ωB97X-D3(BJ) run on protolytic elimination of HF from RuF5 + HI to form RuF4I in the gas phase finished: length of the reacting Ru–F bond in the first reactant = 1.83 angstrom, Mayer bond order (MBO) of the reactive Ru–F bond in the first reactant = 0.89, Hirshfeld atomic charge on ruthenium in reactant 1 = 1.02 e, length of the hydrogen–iodine bond that reacts in the second reactant = 1.61 angstrom, H-I Mayer BO (reacting bond, reactant 2) = 0.99